Crystal, Symmetry, System, Method, Remark, Result
monoclinic ordered Al0.5In0.5TaO4, Cm, -, DFT-HSE06, -, crystal density 6.716 g/cm3; mean nearest-neighbour distance 1.906 Å; lattice constant a 12.71 Å; lattice parameter b 3.843 Å; lattice parameter c 6.693 Å; conventional unit cell angle β 107.2 °
stannite Cu2ZnSiTe4, -, -, SevenNet-0 (machine-learned potential), -, mean atomic volume 27.3 Å³/atom
orthorhombic ordered Cd0.2Hg0.8Se0.2Te0.8, Imm2, -, DFT (LDA), -, mean atomic volume 32.3 Å³/atom
orthorhombic ordered Ba2Sr0.5Ca0.5NBi, Cmmm, -, SOGGA, -, calculated band gap Eg 0.00 eV
monoclinic Ca2V2N3, C2/m, -, DFT-PBEsol, -, mean distance d_avg of the 4 nearest atoms from the V site 1.937 Å
cubic ordered Ta0.25Nb0.75C, Pm-3m, -, TPSS, -, electronic density of states near the Fermi level (within about 0.2 eV) 0.353 states/eV per atom
K2NiF4-type Ca2GeO4, -, "+1.5% biaxial strain in the (001) plane, other dimensions held", DFT-HSE06, -, mean nearest-neighbour distance 1.999 Å; shortest Ge nearest-neighbour distance 1.879 Å; d_max from Ge to its first coordination shell 1.895 Å
trigonal Co3Ag4Cu5, P3m1, -, r2SCAN+rVV10, doubtful: it includes the strain energy of another functional's geometry, formation enthalpy 0.20 eV atom⁻¹